zinc-blende BP, N_P defect, neutral, defect concentration 1 × 10²⁰ cm⁻³
functional: HSE06 (partly with r2SCAN force constants) + T-matrix and Boltzmann transport
remark: the same calculation in r2SCAN missed its lab check
reduction of the lattice thermal conductivity at 300 K: 26 %
added thermal resistivity at 300 K: 0.65 m K/kW

Ru(0001) (clean surface), (2,4-dimethylpentadienyl)(ethylcyclopentadienyl)ruthenium adsorbed on a full inhibitor layer of pyridine (bound by pyridine → pyridine*; 2.5 per nm²), less one molecule per cell,, 1.57 nm² surface unit cell, gas-phase pressure of 10 Pa
functional: transition-state theory on r2SCAN+rVV10
remark: not checked against measurements; with estimated vibrations
log10 of the equilibrium fractional coverage by the intact molecule, ignoring reactions (250 °C): -0.4

gas-phase dissociative electron attachment e⁻ + MgMe(OH) → Mg(OH) + CH3⁻
functional: ωB97M-V//ωB97X-D3(BJ)
remark: not checked against measurements
thermochemical threshold energy at 0 K: 2.79 eV

OH/NH-covered β-Si3N4(0001), with 6.0 OH nm⁻² and 6.0 NH nm⁻², reaction O-H* + Hf(NMe2)4 → O-Hf(NMe2)3* + HNMe2 (Hf(NMe2)4 = tetrakis(dimethylamido)hafnium), A = 1.50 nm² per cell
functional: r2SCAN+rVV10
remark: the slab has a lower form
H-N distance at the transition state (a bond that the reaction forms): 1.34 Å
Hf-O distance at the transition state (a bond that the reaction forms): 3.83 Å
O-H distance at the transition state (a bond that the reaction breaks): 1.16 Å
Hf-N distance at the transition state (a bond that the reaction breaks): 2.14 Å
lower bound on the transition state's imaginary frequency: 359 cm-1
zero-point correction to the transition-state energy (relative to the separated reactants): -0.04 eV